clean, fully strained Si0.5Ge0.5(001)-2×1, lattice-matched in plane to Si (strain −2.0%), reaction GeH4(g) → GeH3* + H* (dissociative adsorption) at the two atoms of one dimer (bare Ge and bare Ge), periodic surface cell, 2.36 nm² | transition-state theory on RPBE//r²SCAN+rVV10 (remark: r2SCAN+rVV10 missed its lab check on barriers; one random arrangement of the alloy) | log10(rate/s⁻¹) per free site from the gas at 1 Torr, 400 °C -3.3 | log10(rate/s⁻¹) per free site from the gas at 1 Torr, 600 °C -1.8 | log10(rate/s⁻¹) per free site from the gas at 1 Torr, 800 °C -0.8 | log10(rate/s⁻¹) per free site from the gas at 1 Torr, 1000 °C 0.0
amorphous SiO2 with 4.1 F per nm², etch step (*O)SiF3 + HCl(g) → *OH + SiClF3(g) (HCl breaking the last Si-O back bond; once the site has reacted with 1 HF), at the Si that starts bonded to F at 1.56, F at 1.57, F at 1.57 and O at 1.61 Å, whose 1.61 Å bond breaks, 1.45 nm² cell | transition-state theory on RPBE//r²SCAN+rVV10 (remark: r2SCAN+rVV10 missed its lab check on barriers; one patch of a glass that a learned potential made; one site of one small amorphous model; the surface is metastable, as it has a lower form) | log10(r/s⁻¹) for barrier crossing per vacant site from the gas at 1 Torr and 25 °C -22.9 | log10(r/s⁻¹) for barrier crossing per vacant site from the gas at 1 Torr and 250 °C -12.1 | log10(r/s⁻¹) for barrier crossing per vacant site from the gas at 1 Torr and 600 °C -6.2
Si(111)-H surface, reaction Si3H8(g) + H* → SiH3* + Si2H6(g) (exchange with a surface group; the molecule's Si atom gives one of its own H atoms to the leaving group, and takes the surface's) at a surface Si atom, periodic surface cell, 1.15 nm² | transition-state theory on RPBE//r²SCAN+rVV10 (remark: not checked against measurements; a higher saddle may lie on the way) | log10(rate/s⁻¹) per free site from the gas at 1 Torr, 400 °C -14.2 | log10(rate/s⁻¹) per free site from the gas at 1 Torr, 600 °C -10.5 | log10(rate/s⁻¹) per free site from the gas at 1 Torr, 800 °C -8.2 | log10(rate/s⁻¹) per free site from the gas at 1 Torr, 1000 °C -6.5
H-passivated Ge(100)-(2×1), each dimer atom bonded to one H, reaction Ge-H* + MoO2Cl2 → Ge-MoO2Cl* + HCl (ligand exchange on a hydrogen-ended surface), periodic surface cell, 1.28 nm² | transition-state theory on RPBE//r²SCAN+rVV10 (remark: not checked against measurements) | log10(rate/s⁻¹) per free site from the gas at 1 Torr, 100 °C -21.5 | log10(rate/s⁻¹) per free site from the gas at 1 Torr, 200 °C -16.7 | log10(rate/s⁻¹) per free site from the gas at 1 Torr, 300 °C -13.5 | log10(rate/s⁻¹) per free site from the gas at 1 Torr, 400 °C -11.3